Simulation summary

Formula & Space group & Case & Theory & Remark & Result & lab value \\
\hline
Rb2LaBiSe4 & P2/m & neutral Rb-on-La antisite, 32-atom host supercell & PBEsol & doubtful & net spin magnetic moment per cell 0.376 μB; maximum atom-resolved spin moment 0.022 μB & - \\
Y2Se2Te & Immm & - & GW (G0W0 from PBEsol) & - & theoretical min. direct gap 2.754 eV & - \\
LiP(010) surface & P2_1/c & film thickness 9.8 Å & HLE17 & - & theoretical E_g 0.0 eV & - \\
SiO2 & Cmc21 & - & HSE06 & - & lattice parameter along the a axis 8.642 angstrom; b 10.29 angstrom; cell parameter along the c axis 8.847 angstrom & - \\
Pt3Cu4(100) surface & C2/m & film thickness 5.2 Å & PBEsol & - & theoretical E_g 0.0 eV & - \\
RhSbS3 & P2_1/m & - & HSE06+D3(BJ) & - & theoretical min. direct gap 1.113 eV & - \\
ScTiO & P4/nmm & - & PBEsol+DMFT & - & largest paramagnetic-state d-shell local moment at long times 0.216 μB; largest equal-time local magnetic moment of any d shell 1.650 μB & - \\
TiNb2Si5Ge & C2 & - & r2SCAN+SOC & - & electronic density of states near the Fermi level (within about 0.4 eV) 0.274 states/eV per atom; TiNb2Ge6–TiNb2Si6 mixing energy (C222 endmembers as reference) 10.82 meV atom⁻¹ & - \\
Sr2Rh & Fm-3m & (111) surface, 8.3 Å film & HSE06 & - & WF 2.4 eV & - \\
Pd5CdP & P4/mmm & neutral Pd-on-Cd antisite, 28-atom cell, from the pure elements & HSE06 & doubtful: it includes the strain energy of another functional's geometry & formation energy 1.7 eV & - \\
Hf3MnN(110) surface & Cmcm & film thickness 6.2 Å & r²SCAN & doubtful & mean nearest-neighbour distance 2.270 angstrom; slab thickness d between the centres of the outermost atoms 5.476 angstrom; shortest interatomic distance d_min 2.099 angstrom & - \\
Ti2SnN(11-20) surface & P6_3/mmc & film thickness 4.7 Å & LDA & - & electronic density of states near the Fermi level (within about 0.2 eV) 0.800 states/eV per atom & - \\
AgZnGa & P3m1 & - & r2SCAN+D3(BJ)-ATM & - & cell volume per atom 16 Å^3/atom & - \\
HfMo2N3 & P6_322 & neutral Hf-on-Mo antisite (site 2 of 2), 36-atom host supercell & PBEsol & - & electronic density of states near the Fermi level (within about 0.4 eV) 0.366 states/eV per atom & - \\
NbW2MoSe8 & Cm & neutral Se-site vacancy (site 7 of 8), 24-atom host supercell & HSE06+D3(BJ) & - & electronic density of states near the Fermi level (within about 0.4 eV) 0.082 states/eV per atom & - \\
Mg4Pt2PdAg(11-20) surface & R-3m & film thickness 6.7 Å & r²SCAN & doubtful & electronic density of states near the Fermi level (within about 0.2 eV) 0.374 states/eV per atom & - \\
Ru2Co3Ni5 & P3m1 & - & vdW-DF-C09 & - & electronic density of states near the Fermi level (within about 0.4 eV) 1.295 states/eV per atom; spin polarisation of the electronic states near the Fermi level -36.94 %; maximum atom-resolved spin moment 1.671 μB & - \\
HfNbV2C4 & R3m & substitutional B on the C site (site 8 of 8), x_B = 12.5% & rev-vdW-DF2 & - & electronic density of states near the Fermi level (within about 0.4 eV) 0.422 states/eV per atom & - \\
TaPt2S3Se3 & P3m1 & neutral Ta-site vacancy, pure-element reservoirs, 36-atom supercell & HSE06+D3(BJ) & doubtful: it includes the strain energy of another functional's geometry & formation energy 3.8 eV & - \\
Zr3Pd3NiAs4 & Pm & neutral Ni-on-Zr antisite (next to 5 As, 1 Ni and 4 Pd), 33-atom host supercell & HISS & - & electronic density of states near the Fermi level (within about 0.4 eV) 0.265 states/eV per atom & - \\
Ba2Sr2Ga12Al3In & I4mm & - & PBEsol & - & cell volume per atom 22 Å^3/atom & - \\
MgO & P3m1 & - & HSE06 & - & theoretical maximum bandgap in the neighbourhood of the Fermi energy 5.220 eV; theoretical gap between the highest occupied and lowest unoccupied levels 5.220 eV & MgO (Fm-3m): band gap = 7.6 eV \\
Sc2AlIn3N6 & P31m & - & PET-MAD-S 1.6 (machine-learned potential) & - & shear sound speed (polycrystalline) 3.322 km/s; Θ_D (elastic) 457.4 K & - \\
RbInBr2 & C2/c & - & optPBE-vdW & doubtful: it relaxed to a cell whose proportions differ from the given one's by over 8% & theoretical E_g 2.5 eV & - \\
KNaTa2O6 & Amm2 & Ti substituting for Ta, 1 in 6 & r2SCAN+D3(BJ)-ATM & doubtful: the moment doesn't fit the electron count, so bands are partly filled on this k-mesh & net spin magnetic moment per cell 0.883 μB; maximum atom-resolved spin moment 0.106 μB & - \\
Pt3ZnPbSb & Amm2 & - & PBEsol & - & formation enthalpy -0.3 eV atom⁻¹ & - \\
TaW5 & C2/m & (100) surface, 9.5 Å film & PBEsol & - & WF 4.3 eV & - \\
BaMg2Sn2(100) surface & P4/nmm & film thickness 9.7 Å & LDA & doubtful: it includes the strain energy of another functional's geometry & surface energy per unit area 0.8 J m⁻² & - \\
YCuBi2 & P4/nmm & (100) surface, 6.7 Å film & HSE06 & - & electronic density of states near the Fermi level (within about 0.2 eV) 0.392 states/eV per atom & - \\
SrCaGe4O10 & P1 & - & LDA & - & formation enthalpy -2.5 eV atom⁻¹ & - \\
Mg2NH & Fd-3m & - & mBJ & - & conduction-band effective mass 0.52 m_0 & - \\
Na3VBr6 & C2 & - & r²SCAN & - & formation enthalpy -1.6 eV atom⁻¹ & - \\